Simulation summary

[r²SCAN+rVV10] tetragonal CuInGeSe4 (space group I-4, tetragonal): C11 = 58.5 GPa, C12 = 23.4 GPa, C13 = 35.7 GPa, C33 = 57.5 GPa, C44 = 31.8 GPa, C66 = 22.8 GPa
[r2SCAN] orthorhombic Mg4In2Ga (space group Cmcm, orthorhombic): NN Mg–Ga separation = 2.84 Å, NN Mg–In separation = 2.91 Å
[r2SCAN] monoclinic Mg8Zn2Ga (space group C2/m, monoclinic): NN Mg–Zn separation = 2.73 Å, NN Mg–Ga separation = 2.82 Å
[r2SCAN] Ba2YAmO6 (space group Fm-3m): net spin moment = 0.0 μ_B/atom
[r2SCAN] orthorhombic SrCuGa2Si (space group Imm2, orthorhombic): wavelength of the dip in reflectivity = 680 nm, dip reflectivity R_dip = 46 %
[r2SCAN] Ti4FeCo3 (space group P4/mmm): L* (CIELAB colour) = 77, a* (CIELAB colour) = -1, colour coordinate b* = 0.00, CIELAB chroma C* = 1
[r2SCAN] tetragonal Y5ScAg4 (space group P4/mmm, tetragonal) (remark: metallic, and in good metals electrons carry most of the heat): Pugh ratio (K/G) = 2.10, longitudinal acoustic velocity = 4.16 km s⁻¹, transverse sound velocity = 2.25 km s⁻¹, Debye velocity = 2.51 km s⁻¹, characteristic Debye temperature Θ = 255 K, theoretical minimum κ_L = 0.56 W/m·K
[r2SCAN] rhombohedral Y2MgRhO6 (space group R3, rhombohedral): maximum spin moment within an atomic sphere = 0.53 μ_B